Ba2ZrTiO6 (P4/mmm, #123), -0.5% (110) biaxial strain | PBE | energy relative to the unstrained cell: 0.820 meV/atom | mean in-plane stress, positive in tension: -1.635 GPa
WAl4 (Cm, #8), uniaxial strain ∥ [001]: +0.5% | PBE | density of states within about 0.4 eV of the Fermi level: 0.279 states/eV per atom
Sn5SiGe6 (P31m) | GFN1-xTB (tight binding) | volume: 27 Å³/atom
MnFe3 (P-6m2, #187) | r²SCAN | formation energy: 0.6 eV/atom